We ran r2SCAN-D4//ωB97X-D3(BJ) on the gas-phase oxidative addition Ru(CO)4 + CH3CH2I → Ru(C2H5)I(CO)4 (remark: the same calculation in ωB97M-V missed its lab check on activation energies; backside and radical paths weren't searched) and found that its activation enthalpy at 298 K relative to the separated reactants on the singlet surface is 39.6 kJ/mol.